DFT results

Q: What does HSE06 on r2SCAN geometries give for a Zn atom (bonded to 4 O; 2.54 Å from the defect) at an O vacancy (charge +2; the missing O was bonded to 1 In, 1 Ga and 2 Zn; nearest metals Ga at 1.9 Å, In at 2.1 Å, Zn at 2.5 Å, Zn at 2.5 Å and In at 3.7 Å) in amorphous InGaZnO4 (cooled at 3 K/ps) (remark: such values missed their lab check; a learned potential made the glass)?
A: The ⁶⁷Zn C_Q is 42.7 MHz.

Task: estimate the DFT (r2SCAN) result for a Zn atom (bonded to 3 O; 3.10 Å from the defect) at an O vacancy (charge 0; the missing O was bonded to 1 In and 2 Ga; nearest metals Ga at 1.5 Å, Ga at 1.6 Å, In at 2.3 Å, Zn at 3.1 Å and Ga at 3.4 Å) in amorphous In-Ga-Zn oxide (In:Ga:Zn = 1:1:2) (remark: such values missed their lab check; a learned potential made the glass).
Answer: ⁶⁷Zn C_Q 52.9 MHz and quadrupolar asymmetry 0.11

Task: estimate the LAK on r2SCAN geometries result for a Zn atom (bonded to 4 O; 3.43 Å from the defect) (the higher in coupling of 2 such) at an O vacancy holding two H (charge 0; as two H on metals; the missing O was bonded to 3 In; nearest metals In at 2.0 Å, In at 2.3 Å, In at 2.8 Å, Zn at 3.5 Å and Zn at 3.6 Å) in amorphous In-Zn mixed oxide with a molar In-to-Zn ratio of 1:5 (remark: such values missed their lab check; a learned potential made the glass).
Answer: ⁶⁷Zn C_Q 34.1 MHz

Task: estimate the LAK on r2SCAN geometries result for a Zn atom (bonded to 4 O; 3.19 Å from the defect) at an O vacancy (charge +2; the missing O was bonded to 1 Ga and 3 Zn; nearest metals Zn at 2.3 Å, Zn at 2.4 Å, Ga at 2.7 Å, Zn at 2.7 Å and Zn at 3.2 Å) in amorphous Ga-Zn mixed oxide with a molar Ga-to-Zn ratio of 1:5 (remark: such values missed their lab check; a learned potential made the glass).
Answer: ⁶⁷Zn C_Q -11.4 MHz